Formula, Symmetry, System, Functional, Remark, Formation energy [eV]
In2Ga4As5Sb, "Pm, no. 6", "neutral arsenic monovacancy (site 2 of 5), vs. pure elements, 48 atoms/cell", PET-OMAD-S (machine-learned potential), -, 2.20
Ba2RhNi, "R3m, no. 160", "neutral barium monovacancy (site 1 of 2), vs. pure elements, 28 atoms/cell", SOGGA, doubtful: it includes the strain energy of another functional's geometry, 2.66
Cu6SnO8, "Fm-3m, no. 225", "neutral copper self-interstitial, vs. pure elements, 30 atoms/cell", BEEF-vdW, doubtful: it includes the strain energy of another functional's geometry, 1.68
Mo2CoAl9, P1, "neutral Al vacancy (site 1 of 5), 36-atom cell, from the pure elements", r2SCAN, -, 1.53
Zr2Cr3Si, "P6_3/mmc, no. 194", "neutral zirconium monovacancy, vs. pure elements, 36 atoms/cell", r2SCAN+SOC, doubtful: it includes the strain energy of another functional's geometry, 3.74
Ca3Au2AgIn3, "P31m, no. 157", "neutral gold-on-indium antisite, vs. pure elements, 27 atoms/cell", r2SCAN+D3(BJ)+SOC, doubtful: it includes the strain energy of another functional's geometry, 0.06
Ga3P2As, "Pmn2_1, no. 31", "neutral gallium monovacancy (next to 3 As and 1 P), vs. pure elements, 24 atoms/cell", HSE06, doubtful: it includes the strain energy of another functional's geometry, 4.38
Ge3Si2C, "P3m1, no. 156", "neutral germanium-on-carbon antisite, vs. pure elements, 54 atoms/cell", r2SCAN+rVV10, -, -2.24
Hf3TaNi2, "Fmm2, no. 42", "neutral hafnium monovacancy (next to 7 Hf, 4 Ni and 4 Ta), vs. pure elements, 36 atoms/cell", MACE-MPA-0 (machine-learned potential), -, 2.33
ordered Sr1.25Ca0.75Si, "Pm, no. 6", "neutral strontium monovacancy (site 1 of 5), vs. pure elements, 24 atoms/cell", r2SCAN, -, 3.03
AuCu5Zn2, "Pbam, no. 55", "neutral zinc monovacancy, vs. pure elements, 32 atoms/cell", PBEsol, -, 1.36
TlIO4, "I4_1/a, no. 88", "neutral thallium monovacancy, vs. pure elements, 24 atoms/cell", SevenNet-l3i5 (machine-learned potential), -, 3.23